DFT results

Within PBE, IrOsNp (Imma) is found to have an E_f of -0.20 eV per atom.
Na2TiCl4 (Pbam) was studied in r2SCAN+U, where its E_f equals -1.99 eV per atom.
ScNaSbBr₇ (P1̄) was studied in r2SCAN+rVV10, where its E_f equals -1.38 eV per atom.
Os₂Li₄O₇ (P1̄) was studied in r2SCAN, where its E_f equals -1.66 eV per atom.
Measurements on AlPO4 (phase not stated) find a formation enthalpy of -1733.8 kJ/mol (single crystal, 298 K). Within r2SCAN, AlPO₄ (C2) is found to have an E_f of -2.84 eV per atom.
Within r2SCAN+U, TiRuO4 (Pbcn) is found to have an E_f of -2.25 eV per atom.
Within r2SCAN, Sr2Mn2BiAs3 (Cm) is found to have an E_f of -0.87 eV per atom.
ScMnCsSe₃ (Cmcm) was studied in r2SCAN+rVV10, where its E_f equals -1.59 eV per atom.